Within DFT (r2SCAN), a (001) film of Mg2Zr2Zn (about 10 Å thick (on the ordered crystal's own axes), with In for the outermost Mg) is found to have a density of electronic states g(E) within roughly 0.2 eV on either side of the Fermi level of 1.144 states/eV per atom.